* Li4Mo5O10 (lithium molybdenum oxide) [C2/m]: r2SCAN+U theoretical direct band gap 1.03 eV
* LiSrNpN3 (lithium strontium neptunium nitride) [Cmcm]: r²SCAN calculated density 7.53 g/cc, cohesion energy 4.88 eV/atom